Simulation summary

In$_{3}$AlP$_{3}$Sb (Pm), -2.4% [100] uniaxial strain; PBE0; calculated band gap: 1.6 eV
MgBeSn2As4 (I-4); r²SCAN; calculated band gap: 0.9 eV
ceria (CeO2) (Fm-3m), -1.6% biaxial strain in the (001) plane; HSEsol; calculated band gap: 3.6 eV [observed: unstrained CeO2 (Fm-3m): band gap 3.19 eV]
NbCrBa$_{2}$S$_{6}$ (Fm-3m); r²SCAN (remark: not the ground state; doubtful: the gap is so narrow that the bands may be crossed or inverted); calculated band gap: 0.0 eV
Ga3SbTe2 (P-3m1); LDA; calculated band gap: 0.0 eV
AlCuPtRh (Pmmm); r²SCAN; calculated band gap: 0.0 eV
PtCo$_{2}$FeN (P4/mmm); TM; calculated band gap: 0.0 eV
BaCa3S4 (Cmmm), +1.5% shear strain between [001] and [100]; AM05; calculated band gap: 2.1 eV